In3PAsSb in Cm, (010) surface, 6.5 Å film
functional: SCAN
ionization energy: 5.05 eV

AlSb in F-43m, (110) surface, 8.8 Å film
functional: HSE06@PBE
ionization energy: 5.17 eV
experiment: ionisation energy 5.22 eV (single crystal, (110) face, 2e+17 carriers per cm³, 300 K, p-type, photoemission threshold)